First-principles data

Compound  Symmetry  System  Method  Seebeck coefficient at 900 K (doping 1e+18 per cm³) [μV/K]  Seebeck coefficient at 900 K (doping 1e+19 per cm³) [μV/K]  Seebeck coefficient at 900 K (doping 1e+20 per cm³) [μV/K]  Seebeck coefficient at 900 K (doping 1e+21 per cm³) [μV/K]
MgScO(BO3)  Pnma  holes  HSE06 + SOC  805  606  408  212